Calculated properties

Ru₂CuNi in P3m1, trigonal by MACE-MPA-0 (machine-learned potential) -> isotropic shear modulus μ (Hill approximation) 101.1 GPa, Hill-averaged Young's modulus 261.3 GPa, elastic stiffness constant C11 374.1 GPa, elastic stiffness constant C12 145.7 GPa, elastic stiffness constant C13 127.8 GPa, elastic stiffness constant C33 339.4 GPa
Be4TeS3 in P-43m by DFT-PBEsol -> isotropic shear modulus μ (Hill approximation) 56.94 GPa, Hill-averaged Young's modulus 139.2 GPa, maximum zone-centre vibrational frequency of the computational cell 661.0 cm^-1, ΔE_mix vs. F-43m BeTe and F-43m BeS 84.34 meV per atom, ν_H 0.223, longitudinal wave velocity of the polycrystalline aggregate 6.887 km s⁻¹
NaH in Fm-3m, cubic by PET-OMAD-S (machine-learned potential) -> isotropic shear modulus μ (Hill approximation) 18.23 GPa, Hill-averaged Young's modulus 42.99 GPa, elastic stiffness constant C11 45.46 GPa, elastic stiffness constant C12 10.75 GPa, elastic stiffness constant C44 18.84 GPa, maximum zone-centre vibrational frequency of the computational cell 833.9 cm^-1
half-Heusler MgCuSb in F-43m by PET-OMAD-S (machine-learned potential) -> isotropic shear modulus μ (Hill approximation) 36.76 GPa, Hill-averaged Young's modulus 93.51 GPa, elastic stiffness constant C11 104.9 GPa, elastic stiffness constant C12 50.00 GPa, elastic stiffness constant C44 44.69 GPa, ν_H 0.272